Calculated properties

Task: estimate the harmonic transition-state theory on optB88-vdW//rev-vdW-DF2 result for the reaction Mo(C6H6)(CO)3* → Mo(cyclo[CCHCHCHCHCH])(CO)3* + H* on Mo(110) precovered with 11.4 H per nm² (1.75 nm² cell) (remark: the same calculation in rev-vdW-DF2 missed its lab check on clean surfaces' barriers; the barrier may be too high, as the path starts above the reactants' lowest state; may be too fast, as any rise to the separated fragments isn't counted).
Answer: log10 of the forward rate constant in s⁻¹ (200 °C) -9.4, log10 of the forward rate constant in s⁻¹ (300 °C) -5.2, log10 of the forward rate constant in s⁻¹ (400 °C) -2.3 and log10 of the reaction probability per collision from the gas (300 °C, if the layer doesn't block it) 0.0